DFT results

Cl on O's site in amorphous In-Ga-Zn oxide (In:Ga:Zn = 3:2:1); HSE06 (relaxed in HSE06) (remark: a learned potential made the glass; not checked against measurements); standard deviation σ of the site-resolved reaction energies for filling oxygen vacancies of charge +2 from ½Cl₂ to give defects of charge +1 with the Fermi level at the bottom of the conduction band: 0.53 eV
substitutional chlorine impurity (Cl_O) in amorphous In-Ga-Zn-O of composition In:Ga:Zn = 3:1:1; DD-PBE0 (remark: a learned potential made the glass; not checked against measurements); standard deviation σ of the site-resolved reaction energies for filling oxygen vacancies of charge 0 from ½Cl₂ to give defects of charge +1 with the Fermi level at the bottom of the conduction band: 0.55 eV; standard deviation σ of the site-resolved reaction energies for filling oxygen vacancies of charge +2 from ½Cl₂ to give defects of charge +1 with the Fermi level at the bottom of the conduction band: 0.64 eV